copper zinc silicide Cu2ZnSi2 (C2/m); r²SCAN-L; N(E) within ~0.2 eV of E_F: 0.297 states/eV per atom